Sc6Pt5Ag (space group Immm, No. 71), (0 0 1) facet by r²SCAN → work function φ 3.57 eV
Ni3B (space group Pnma), (201) surface, no spin by r²SCAN → work function φ 5.05 eV
Ti6O2N (space group P-31m, No. 162), (2-1-11) facet by r²SCAN → work function φ 3.70 eV
La3Ni2B2N3 (space group I4/mmm, No. 139), (1 1 2) facet, spin-paired calculation by r²SCAN → work function φ 2.32 eV
Tl2Mn2O7 (space group Fd-3m, No. 227), (1 1 0) facet by r²SCAN → work function φ 6.23 eV
ErPt2Si (space group Pnma, No. 62), (2 1 1) facet by r²SCAN → work function φ 4.27 eV
A15 Zr3Au (space group Pm-3n, No. 223), (1 1 1) facet by r²SCAN → work function φ 3.41 eV
Bi2In2Te5 (space group P-3m1, No. 164), (0001) facet by rev-vdW-DF2 → work function φ 5.10 eV
TcSi (space group P2_13, No. 198), (2 0 1) facet by r²SCAN → work function φ 4.55 eV
Zr5Sn3C (space group P6_3/mcm, No. 193), (10-10) facet by GGA-PBEsol → work function φ 4.32 eV
Zr3Ge (space group P42/n), (310) surface by r²SCAN+rVV10 → work function φ 3.50 eV
K3Pt4In4 (space group I-43m, No. 217), (1 0 0) facet by r²SCAN → work function φ 3.76 eV
MAX-phase Mo2GaC, (10-10) facet by r²SCAN → work function φ 4.19 eV
cobalt digermanide (space group Cmce, No. 64), (2 0 1) facet, spin-paired calculation by r²SCAN → work function φ 4.77 eV
Fe3Co4Ge (space group P4/mmm), (112) surface by r²SCAN → work function φ 4.80 eV
Dy2Ni2Cu (space group Immm), (013) surface, no spin by r²SCAN → work function φ 3.24 eV
D019 PuGa3, (0001) facet by r²SCAN → work function φ 3.33 eV
La2Cu2Sn (space group Cmmm, No. 65), (0 6 1) facet by r²SCAN → work function φ 3.17 eV
Ba3InN (space group C2/m, No. 12), (3 1 0) facet by r²SCAN → work function φ 2.65 eV
CaAgIn4 (space group Cmcm, No. 63), (1 1 2) facet by r²SCAN → work function φ 3.98 eV
antiperovskite Yb3SnO (space group Pm-3m, No. 221), (1 1 0) facet by r²SCAN+rVV10 → work function φ 3.55 eV
Zr4PdCd (space group P4/mmm, No. 123), (0 0 1) facet by GGA-PBEsol → work function φ 3.98 eV
Ti6ZnSb (space group Pm-3), (211) surface by r²SCAN → work function φ 3.64 eV
germanium ditelluride (space group P-3m1, No. 164), (01-11) facet by r²SCAN+rVV10 → work function φ 5.28 eV